Calculated properties

* monoclinic ZrO2 (P21/c), N on O's site next to N on O's site, charge +2, spin 1, on the O site with 3 Zr at a mean 2.09 Å and the O site with 3 Zr at a mean 2.09 Å, about C1 symmetry, nucleus: Zr with 6 O at 2.07 to 2.26 Å and 1 N at 2.28 Å, 2.28 Å from the atom with the most spin: hybrid DFT (HSE06) (remark: the ground state is unsure; the isotropic part lacks core polarization) ⁹¹Zr anisotropic hyperfine coupling constant b (A∥ = a + 2b) -3.98 MHz